Simulation summary

* OH/H$_{2}$O-terminated GaN(0001) (3:1, one adsorbate on each top Ga atom), Si atom (in C5H16NSi, which has no bond to the surface; bonded to 3 C and N) of reacted SiMe3(NMe2) (turned into C5H16NSi (with H from the slab, with no bond to the surface)), surface concentration Γ = 0.95 nm⁻²: r²SCAN ΔSCF on r²SCAN+rVV10 geometries (remark: not checked against measurements; the slab has an unscreened polarization field; the surface is metastable, as it has a lower form; other products may be lower) Si 2p3/2 BE shift relative to gas-phase TMSDMA (Si bonded to N and 3 C) 1.14 eV, Si 2p3/2 CLS, initial-state component, relative to Si bonded to N and 3 C in Me3SiNMe2(g) 2.04 eV, ΔE$_{FS}$(Si 2p3/2) relative to Si bonded to N and 3 C in gaseous (dimethylamino)trimethylsilane -0.90 eV
* AlH$_{2}$(Me-amd) fragment at the Al/Sc-terminated Al$_{3}$Sc (111) surface, Me-amd: N,N'-dimethylacetamidinate: optB88-vdW//rev-vdW-DF2 (remark: the same calculation in rev-vdW-DF2 missed its lab check on binding energies; some starts fell apart, so it may be short-lived) harmonic ΔG$_{ads}$ at 200 °C, 10 Pa 0.10 eV
* the reaction Si2H6* → 2 SiH3* on Ru/Si-terminated CsCl-type RuSi(110) precovered with 14.4 Si per nm², 0.97 nm² cell: rev-vdW-DF2 (remark: this method missed its lab check on clean surfaces' barriers; the surface itself rearranges) activation energy from the adsorbed reactant 1.15 eV, reverse barrier height, E$_{b}$,rev, from products at infinite separation on the surface 1.77 eV, E$_{a}$,app (from the gas-phase reactant) 0.78 eV
* amorphous SiO$_{2}$ with a free OH density of 1.4 nm⁻², etch step (*O)3Si(OH) + HF(g) + NH3(g) → (*O)2SiF(OH) + *OH + NH3(g) (HF breaking the Si-O back bond, with NH3 as the proton's relay), reaction site: Si, initial bonds to O: 1.62, 1.64, 1.64 and 1.66 Å, bond broken: 1.66 Å, cell area: 1.45 nm²: r²SCAN+rVV10 (remark: this method missed its lab check on barriers; a higher saddle may lie on the way; one patch of a glass that a learned potential made; one site of one small amorphous model; the barrier may be largely the molecule's release from another site; the saddle may be that of another motion; the surface is metastable, as it has a lower form) reaction barrier measured from the adsorbed initial state 1.11 eV, saddle-point energy relative to the separated-reactant asymptote -1.06 eV, reverse barrier from the adsorbed products 1.98 eV